Ba1 Ga2 Pt5 [No. 71] was studied in DFT-r2SCAN, where its density of states at the Fermi energy including spin-orbit interaction equals 0.32 per eV per atom. Within r2SCAN+U, Rh2O3(II)-type Cr$_2$O$_3$ is found to have a largest spin magnetic moment in an atom-centered sphere of 2.38 μB and an energy of the lowest competing magnetic order relative to the lowest altermagnetic order of -14 meV per magnetic atom. Experimentally, Cr2O3 (R-3c) has an ordered moment of 2.8 μB (for Cr, 4.2 K). As1 O5 Pu1 [No. 15] was studied in DFT-r2SCAN, where its elastic tensor component C$_{11}$ equals 165 GPa, its elastic tensor component C$_{12}$ equals 23.5 GPa, its elastic tensor component C$_{13}$ equals 71.7 GPa, its elastic tensor component C$_{22}$ equals 23.3 GPa, its elastic tensor component C$_{23}$ equals 11.6 GPa and its elastic tensor component C$_{33}$ equals 151 GPa. γ-SeO$_2$ was studied in r2SCAN+rVV10, where its calculated lowest direct bandgap equals 4.24 eV. K3 Pa2 Te6 Tl1 [No. 12] was studied in r2SCAN+rVV10, where its electron effective mass equals 15.00 m_0. Ir3 Nb2 Zr3 [No. 193] was studied in DFT-r2SCAN, where its optical dielectric constant (real part, 633 nm) equals 4.5 and its Im(ε) at 633 nm equals 26. Within DFT-r2SCAN, LaYPd5Ge2 [P4/mmm] is found to have a volume per atom of 18.4 Å^3/atom. The 193Ir Mössbauer parameters of Ir2 Nb1 Ti3 [No. 65] was studied in DFT-r2SCAN, where its chemical isomer shift of Ir relative to iridium metal equals 1.35 mm/s.